First-principles data

An O atom (bonded to 1 In, 1 Ga and 1 Zn; 2.62 Å from the defect) at an O vacancy (charge 0; the missing O was bonded to 2 In, 1 Ga and 1 Zn; nearest metals Ga at 1.6 Å, In at 1.9 Å, Zn at 2.0 Å, In at 2.3 Å and In at 3.6 Å) in amorphous InGaZnO4 (cooled at 270 K/ps) was studied in r2SCAN (remark: such values missed their lab check; a learned potential made the glass), where its ¹⁷O C_Q equals 4.72 MHz and its asymmetry parameter η of the electric field gradient tensor equals 0.43.
Within r2SCAN with semicore states, an O atom (bonded to 1 In, 1 Ga and 1 Zn at 1.85 to 2.13 Å) in amorphous In-Ga-Zn-O (In:Ga:Zn = 1:1:2) (sample 3, generated by quenching, no defect introduced) (remark: such values missed their lab check; a learned potential made the glass) is found to have a ¹⁷O C_Q of 4.40 MHz.
Within r2SCAN, an O atom (bonded to 2 In and 2 Zn; 3.63 Å from the defect) at interstitial H (charge -1; as a hydroxyl; nearest metals Zn at 2.2 Å, Zn at 2.4 Å, Zn at 2.4 Å, Zn at 2.4 Å and Zn at 2.4 Å) in amorphous InZnO_x (In/Zn = 1/3) (remark: such values missed their lab check; a learned potential made the glass; it may ionize in a larger cell; metals trap two of the electrons, and in HSE06 such forms are almost never as stable as charge +1) is found to have a ¹⁷O C_Q of -1.54 MHz and an asymmetry parameter η of the electric field gradient tensor of 0.52.
An O atom (bonded to 3 In and 1 Zn at 1.90 to 2.32 Å) in amorphous InZnO_x (In/Zn = 1/1) (sample 4, generated by quenching, no defect introduced) was studied in r2SCAN (remark: such values missed their lab check; a learned potential made the glass), where its ¹⁷O C_Q equals -2.69 MHz and its asymmetry parameter η of the electric field gradient tensor equals 0.47.
An O atom (bonded to 4 Zn at 1.89 to 2.28 Å) in amorphous In-Zn oxide (In:Zn = 1:5) (defect-free, quenched sample 2) was studied in r2SCAN with semicore states (remark: such values missed their lab check; a learned potential made the glass), where its ¹⁷O C_Q equals -2.71 MHz.
An O atom (bonded to 4 In at 2.13 to 2.28 Å) in amorphous In-Ga-Zn-O (In:Ga:Zn = 2:3:1) (sample 2, generated by quenching, no defect introduced) was studied in HSE06 on r2SCAN geometries (remark: such values missed their lab check; a learned potential made the glass), where its ¹⁷O C_Q equals 4.42 MHz.
Within LAK on r2SCAN geometries, an O atom (bonded to 2 In, 1 Ga and 1 Zn at 1.91 to 2.20 Å) in amorphous In-Ga-Zn-O (In:Ga:Zn = 2:1:1) (sample 1, generated by quenching, no defect introduced) (remark: such values missed their lab check; a learned potential made the glass; the sign means little, as η is near 1) is found to have a ¹⁷O C_Q of 1.12 MHz.
Within r2SCAN, an O atom (bonded to 1 Ga and 3 Zn; 2.78 Å from the defect) at interstitial H (charge -1; as a hydroxyl; nearest metals Zn at 2.5 Å, Zn at 2.5 Å, Zn at 2.6 Å, Zn at 2.8 Å and Zn at 3.0 Å) in amorphous In-Ga-Zn oxide (In:Ga:Zn = 1:3:6) (remark: such values missed their lab check; a learned potential made the glass; it may ionize in a larger cell; metals trap two of the electrons, and in HSE06 such forms are almost never as stable as charge +1; the sign means little, as η is near 1) is found to have a ¹⁷O C_Q of 2.71 MHz and an asymmetry parameter η of the electric field gradient tensor of 0.91.